Computed values

Crystal; Symmetry; Case; Functional; Remark; Result
ordered ScGa2.5Al0.5; Pbam; neutral Ga-on-Al antisite, 32-atom supercell; hybrid DFT (HSE06); -; mean density of states in a window of roughly ±0.4 eV centred on EF 0.312 states/eV per atom
rhombohedral V2O3; -; vanadium-site Mg, dopant: Mg, 25%; DFT (r2SCAN); -; "mean density of states in a window of roughly ±0.4 eV centred on EF 0.460 states/eV per atom; degree of spin polarisation around EF 99.98 %; net spin magnetisation per cell 5 Bohr magnetons; largest local spin magnetic moment μ_spin 1.444 Bohr magnetons"
Mg3Pd4Al2; P-3m1; Pd-site Cd (8-fold site), site fraction 1/16; HSEsol; -; mean density of states in a window of roughly ±0.4 eV centred on EF 0.279 states/eV per atom
CaRhSi; P4/nmm; Si-site Ni, site fraction 1/8; optB86b-vdW; -; mean density of states in a window of roughly ±0.4 eV centred on EF 0.503 states/eV per atom
CaSn2; R-3m; Sn-site Cd (6-fold site), site fraction 1/16; hybrid DFT (HSE06); -; mean density of states in a window of roughly ±0.4 eV centred on EF 0.116 states/eV per atom
TiPdSi; P-62m; Mn substituting for Ti, 1 in 9; r2SCAN+rVV10; -; "mean density of states in a window of roughly ±0.4 eV centred on EF 0.574 states/eV per atom; degree of spin polarisation around EF 2.87 %; net spin magnetisation per cell 2.708 Bohr magnetons; largest local spin magnetic moment μ_spin 3.931 Bohr magnetons"
YHfPt6; P4/mmm; neutral vacancy on the Y sublattice, 32-atom supercell; DFT-PBEsol; -; mean density of states in a window of roughly ±0.4 eV centred on EF 0.630 states/eV per atom
LaPd2GaGe; P4/nmm; neutral C interstitial, 30-atom cell; MS-B86bl; -; mean density of states in a window of roughly ±0.4 eV centred on EF 0.579 states/eV per atom
HfZrW2C4; C2/m; neutral Hf vacancy, 32-atom cell; DFT-PBEsol; doubtful: it relaxed to a cell whose proportions differ from the given one's by over 8%; mean density of states in a window of roughly ±0.4 eV centred on EF 0.260 states/eV per atom
Ba2TiRuO6; P4/mmm; -; DFT (r2SCAN); -; mean density of states in a window of roughly ±0.4 eV centred on EF 0.356 states/eV per atom
MgLa2Si2; P4/mbm; neutral vacancy on the La sublattice, 30-atom supercell; OFR2; -; mean density of states in a window of roughly ±0.4 eV centred on EF 0.539 states/eV per atom
IrPt4Pd3; C2/m; neutral Pd-on-Ir antisite, 32-atom supercell; rev-vdW-DF2; -; mean density of states in a window of roughly ±0.4 eV centred on EF 1.520 states/eV per atom
Ti6TaSiC4; P-6m2; Sc substituting for Ta, 1 in 4; DFT-PBEsol; -; mean density of states in a window of roughly ±0.4 eV centred on EF 0.438 states/eV per atom
MoNi7; Fm-3m; -; optPBE-vdW; -; "mean density of states in a window of roughly ±0.4 eV centred on EF 1.452 states/eV per atom; degree of spin polarisation around EF -12.84 %; largest local spin magnetic moment μ_spin 0.489 Bohr magnetons"
Ba4AgGe; C2/c; -; rev-vdW-DF2; -; mean density of states in a window of roughly ±0.4 eV centred on EF 1.022 states/eV per atom
MgRh2Pt; P4/mmm; -; DFT (LDA); -; mean density of states in a window of roughly ±0.4 eV centred on EF 0.902 states/eV per atom
ScPd2Ni; P4/mmm; neutral vacancy on the Pd sublattice, 32-atom supercell; hybrid DFT (HSE06); doubtful: the cells may be in different spin or electronic states, so their differences needn't come from the stated change; "mean density of states in a window of roughly ±0.4 eV centred on EF 0.227 states/eV per atom; degree of spin polarisation around EF -40.34 %; net spin magnetisation per cell 5.821 Bohr magnetons; largest local spin magnetic moment μ_spin 0.902 Bohr magnetons"
Ca4Pd2N; I4/mmm; -; EV93; -; mean density of states in a window of roughly ±0.4 eV centred on EF 0.434 states/eV per atom
Fe17NiGa6; C2; -; optB88-vdW; -; "mean density of states in a window of roughly ±0.4 eV centred on EF 0.751 states/eV per atom; degree of spin polarisation around EF -29.20 %; largest local spin magnetic moment μ_spin 2.295 Bohr magnetons"
Hf2Zr2NbS10; P3m1; S-site I (site 4 of 10), site fraction 1/30; HSE06+D3(BJ); -; mean density of states in a window of roughly ±0.4 eV centred on EF 0.241 states/eV per atom
CrCuAl; P4/nmm; -; BEEF-vdW; -; mean density of states in a window of roughly ±0.4 eV centred on EF 0.484 states/eV per atom
FeCo4Ni3B4; Amm2; Co-site Mn (next to 4 B, 2 Co and 9 Ni), site fraction 1/12; r2SCAN+rVV10; -; "mean density of states in a window of roughly ±0.4 eV centred on EF 0.580 states/eV per atom; degree of spin polarisation around EF -50.31 %; net spin magnetisation per cell 27.71 Bohr magnetons; largest local spin magnetic moment μ_spin 3.197 Bohr magnetons"
HfZrV4; F-43m; neutral V-on-Zr antisite, 24-atom cell; DFT (r2SCAN); -; mean density of states in a window of roughly ±0.4 eV centred on EF 1.892 states/eV per atom
Nb3MnS6; P6_322; -; OFR2; -; "mean density of states in a window of roughly ±0.4 eV centred on EF 0.366 states/eV per atom; degree of spin polarisation around EF 49.72 %; largest local spin magnetic moment μ_spin 4.070 Bohr magnetons"